Calculated properties

WAl12 (space group Im-3), neutral Al-site vacancy (V(Al)), 26-atom supercell, Al-rich conditions by MACE-MPA-0 (machine-learned potential) → formation energy E_f 1.3 eV
ScTaC2 (11-20) (space group R-3m), slab thickness = 9.6 Å by PBEsol → electronic density of states near the Fermi level (within about 0.2 eV) 0.271 states/eV per atom
ordered BaTe0.75S0.25 (space group Pm-3m) by PBEsol → m_e* 0.36 mₑ
Cd2ZnTe3 (space group Pm) by r2SCAN → m_e* 0.10 mₑ
AuPt (space group P4/mmm), (110) surface, 5.9 Å film by PBE → electronic density of states near the Fermi level (within about 0.2 eV) 0.881 states/eV per atom
ZrO2, thin (010)-oriented layer, thickness of about 8 Å, with substitution of the outermost Zr by Hf by TPSS → valence band maximum below the vacuum level 3.8 eV
Ta2NbSi6 (001) (space group C222), slab thickness = 13.2 Å by PBEsol → work function φ 4.2 eV
L12 Ag3In by PBE → electronic density of states near the Fermi level (within about 0.4 eV) 0.320 states/eV per atom
FeNiB (space group Ima2) by vdW-DF-cx → electronic density of states near the Fermi level (within about 0.2 eV) 0.789 states/eV per atom, spin polarization P close to the Fermi level -35.10 %, largest local magnetic moment (spin contribution) 1.870 Bohr magnetons
Ga4PNAs2 (space group Pm) by PBE → average distance between P and its 4 nearest neighbours 2.390 Å, average distance between N and its 4 nearest neighbours 2.136 Å
Ti5CN4 (space group Immm) by SevenNet-0 (machine-learned potential) → V/N 10 Å³/atom
ordered Hf0.4Zr0.2Ti0.4N (space group R3m), substitutional Ta impurity at the Zr site (Ta(Zr)), 1 out of 4 by LDA → lattice constant a 3.084 Å, length of lattice vector c 37.72 Å, mean distance between the dopant and its 6 nearest neighbours 2.193 Å, per-atom volume change ΔV/V_0 -0.657 %
SnSi2Ge3 (space group Imm2), (010) surface, 18.2 Å film, hydrogen-capped by PW91 → CBM depth below vacuum 3.7 eV
HfSn3S8 (space group P-3m1), sheet, 1 layer by rVV10 → CBM depth below vacuum 6.1 eV
ScSbSTe2 (space group R3m), nanosheet, 2-layer stack by PBE+D3(BJ) (remark: doubtful) → electronic density of states near the Fermi level (within about 0.2 eV) 0.249 states/eV per atom
brookite (TiO2), (010) facet, slab thickness = 13.9 Å by HSEsol → CBM depth below vacuum 5.2 eV; vs experiment: TiO2 (phase not stated): electron affinity = 4.2 eV (approximate, solar cell photoanode)
ordered Sb2Te0.25S2.75, nanosheet by r2SCAN (remark: doubtful) → valence band maximum below the vacuum level 5.3 eV
Mg2ZnO3, (001) film, about 9 Å thick ({110} on the underlying cubic axes), with Cd for the outermost Mg by HSE06 → CBM depth below vacuum 3.8 eV
Td-WTe2, nanosheet, 1 monolayer by PBE+D3(BJ) → cleavage energy E_cl 0.6 J/m^2
ordered Sc2S0.5Se1.5Te, substitutional As impurity at the Te site (As(Te)) in a sheet, 1 out of 4 by PBE → lattice constant a 3.809 Å, unit cell dimension b 6.771 Å, vertical height h between the lowest and highest atoms 6.798 Å, mean distance between the dopant and its 3 nearest neighbours 2.639 Å, relative change in area per atom -2.676 %
rock-salt RbF (space group Fm-3m), (001) surface, 8.6 Å film by HSE06@PBE → CBM depth below vacuum 0.7 eV
LiMgH3 (space group R3c) by PBE → lattice constant a 4.957 Å, length of lattice vector c 13.32 Å
zinc blende Sn0.5Si0.5 by PBEsol → V/N 27 Å³/atom
Ru2NiSi6 (space group Immm), (100) surface, 3.9 Å film by PBE → specific surface energy 1.2 J/m^2
RuCo5 (001) (space group P2/m), slab thickness = 18.6 Å by PBE → mean nearest-neighbour distance 2.485 Å, slab thickness between the outermost nuclei 16.57 Å, shortest interatomic distance d_min 2.461 Å
MoC (10-10) (space group P63/mmc), slab thickness = 5.0 Å by PBE → electronic density of states near the Fermi level (within about 0.2 eV) 0.768 states/eV per atom
alpha-Cr by RPBE (remark: doubtful) → electronic density of states near the Fermi level (within about 0.2 eV) 0.700 states/eV per atom, avg. Fermi velocity v_F 5.146 10⁵ m/s
ordered Si1.5Ge0.5C (space group P21), substitutional P impurity at the C site (P(C)) (site 1 of 2), 1 out of 8 by PBE → theoretical ε(lowest unoccupied) − ε(highest occupied) 0.000 eV
Mo (110), slab thickness = 11.1 Å by r2SCAN → mean nearest-neighbour distance 2.656 Å, slab thickness between the outermost nuclei 8.713 Å, shortest interatomic distance d_min 2.637 Å
FeCo5 (11-20) (space group P-6m2), slab thickness = 6.1 Å by PBEsol (remark: doubtful) → spin polarization P close to the Fermi level -69.06 %
SiGe5N8 (space group Pm), neutral Ge vacancy (site 1 of 5), 28-atom cell, from the pure elements by PBE → formation energy E_f 8.7 eV
ordered Si0.5Ge0.25Sn0.25 (space group P3m1) by LDA (remark: doubtful) → electronic density of states near the Fermi level (within about 0.2 eV) 0.047 states/eV per atom